First-principles data

Within r2SCAN, an additional H atom in a-Ru70Ta30 (mean over sampled cells, zero-point vibrations neglected) (remark: this method missed its lab check on diffusion barriers; a learned potential made the glass) is found to have a solution energy per atom at the most stable site relative to H2 gas of -0.19 eV.
Within RPBE on rescaled r2SCAN geometries, an additional Cl atom in a-Ta4N5 (energetically most favourable site in one cell, with tantalum neighbours 2.43, 2.57, 2.72 and 3.11 Å away, ZPVE omitted) (remark: not checked against measurements; a cell of the glass isn't fully settled; a most stable site has a host atom moved to another place, and a lower one may have been missed; a learned potential made the glass) is found to have a solution energy per atom at the most stable site relative to Cl2 gas of -0.57 eV.
an additional B atom in a-WSi2 (in one cell, at the most stable site, with nearby atoms Si 1.99, Si 2.03, Si 2.04, Si 2.14, W 2.27, W 2.29 Å away, without zero-point energy) was studied in PBEsol on rescaled r2SCAN geometries (remark: not checked against measurements; the glass itself settled at a site, which makes this unsure; a learned potential made the glass), where its Es at the most stable site per atom (α-rhombohedral B reference) equals 0.09 eV.
Within PBEsol on rescaled r2SCAN geometries, an additional O atom in a-ZrB2 (energetically most favourable site in one cell, with zirconium neighbours 2.07, 2.08, 2.08 and 2.10 Å away, ZPVE omitted) (remark: not checked against measurements; a cell of the glass isn't fully settled; a learned potential made the glass) is found to have an energy of solution per solute atom at the most favorable site with respect to gas-phase triplet O2 of -3.83 eV.